{"formula": "Hf6Cd4Tl2N3", "sg": "C2/m", "xc": "r²SCAN", "shear modulus [GPa]": 64, "E [GPa]": 162}
{"formula": "Bi4Te3Se3", "sg": "R3m", "xc": "HSE06+D3", "calculated band gap Eg [eV]": 0.40}
{"formula": "La2MgSiN4", "sg": "P21/m", "case": "(010) slab", "xc": "r2SCAN+rVV10", "ionization potential (semilocal DFT) [eV]": 5.44, "depth of the conduction band minimum below the vacuum level in semilocal DFT [eV]": 4.00}
{"formula": "CaMgNiH4", "sg": "P213", "xc": "r²SCAN", "compression modulus [GPa]": 51}
{"formula": "Ir4Si3As2Te3", "sg": "Pc", "xc": "r2SCAN+rVV10", "shear modulus [GPa]": 104, "E [GPa]": 255}
{"formula": "MgIn2N2", "sg": "R-3m", "xc": "r²SCAN", "formation energy [eV/atom]": -0.35}
{"formula": "Cs2Sc18S21", "sg": "P-62m", "xc": "r²SCAN", "cell volume per atom [Å³ per atom]": 20.4}
{"formula": "Y4C5", "sg": "Pbam", "xc": "r²SCAN", "degree of elongation of the equilibrium particle shape": 1.15, "flatness of the Wulff construction": 1.31, "Wulff area fraction of the main facet family [%]": 41, "surface energy weighted by Wulff facet area fractions [J m-2]": 1.20, "formation energy of a 5-nanometer particle [eV/atom]": -0.311, "ECS sphericity": 0.90}
{"formula": "Ni3GaB2", "sg": "C2/m", "xc": "r²SCAN", "theoretical density [g/cc]": 7.98, "signed distance to the hull of all other phases (positive above) [meV per atom]": 34, "cohesive energy per atom [eV/atom]": 5.14, "density of states at the Fermi level [per eV per atom]": 0.26}
{"formula": "HfNbO4", "sg": "C2/m", "xc": "r²SCAN", "net magnetic moment μ [μB per atom]": 0.00}
{"formula": "Cs2KB6O10Br", "sg": "Cm", "xc": "HSE", "calculated band gap Eg [eV]": 6.51}
{"formula": "Mg6HgIn", "sg": "P-6m2", "xc": "r²SCAN", "formation energy [eV/atom]": -0.13}